First-principles data

According to HSE06 hybrid DFT, Mg at an interstitial site in cristobalite-like germanium(IV) selenide (I-42d, no. 122) (remark: this charge state isn't settled) has a distance from the Mg atom to its nearest neighbour, Se (charge -2) of 2.56 Å.